Calculated properties

Task: estimate the HSE06 result for GaGe$_2$P (space group R3m).
Answer: net moment 0.0 μB per atom

Experiment gives GaS (hexagonal (lamellar), P63/mmc) a density of 3.86 g/cm³.
Task: estimate the r2SCAN result for GaS (space group R3m).
Answer: density 3.75 g/cm³ and cohesive energy 3.67 eV/atom

Q: What does r2SCAN0 give for CsCaIBr₂ (space group No. 140)?
A: The energy of formation is -2.2 eV per atom.

Q: What does HSE06 with spin-orbit coupling give for BeAl$_2$C$_2$ (space group R3m)?
A: The calculated band gap is 1.6 eV.

Q: What does r2SCAN+rVV10 give for BaAgZnAlTe$_4$ (space group I$\bar{4}$)?
A: The calculated least direct gap is 1.14 eV.

Task: estimate the HSE06 result for Be$_3$ReO$_3$N$_2$H (space group Pm).
Answer: calculated least direct gap 2.80 eV

Q: What does HSE06 give for MgIn$_2$Se$_4$ (space group I$\bar{4}$)?
A: The energy of formation is -0.9 eV per atom.

Task: estimate the r2SCAN+rVV10 result for Cs$_2$HfI$_4$Br$_2$ (space group Imm2).
Answer: shear modulus 8 GPa and Young's modulus 19 GPa